Calculated properties

[SevenNet-0 (machine-learned potential)] tetragonal V-Pd-Au compound V₂PdAu₅ in I4/mmm, tetragonal: energy of formation = 0.0 eV per atom
[r2SCAN+rVV10] orthorhombic BaHOBr in Pnma, orthorhombic: energy of formation = -2.3 eV per atom
[r²SCAN] MgNbRuAl in F-43m: energy of formation = -0.4 eV per atom
[r2SCAN+SOC] orthorhombic Ta-Ru-Rh compound Ta₂Ru₅Rh in Amm2, orthorhombic (remark: doubtful: it includes the strain energy of another functional's geometry): energy of formation = -0.3 eV per atom